{"compound": "hexagonal KCaScF6", "space_group": "P-6", "method": "DFT (PBEsol)", "lowest zone-center optical phonon frequency (negative if imaginary) [cm-1]": 75.05, "average high-frequency dielectric constant": 2.621, "directionally averaged long-wavelength refractive index": 1.619, "optical anisotropy Δn (n_e − n_o)": 0.041}
{"compound": "cubic NbN (niobium nitride)", "space_group": "Pm-3m", "system": "with the lattice vectors of NbO", "method": "SevenNet-0 (machine-learned potential)", "lowest zone-center optical phonon frequency (negative if imaginary) [cm-1]": -43.38}
{"compound": "tetragonal BaCaAsF", "space_group": "P4/nmm", "method": "DFT-LDA", "lowest zone-center optical phonon frequency (negative if imaginary) [cm-1]": 47.52}
{"compound": "HgZn5Te6", "space_group": "C222", "method": "PET-MAD-S 1.6 (machine-learned potential)", "lowest zone-center optical phonon frequency (negative if imaginary) [cm-1]": 36.37, "mean phonon thermal conductivity κ_ph at a temperature of 300 K [W/m-K]": 3.944, "directionally averaged lattice thermal conductivity at 300 K without isotope scattering [W/m-K]": 4.018}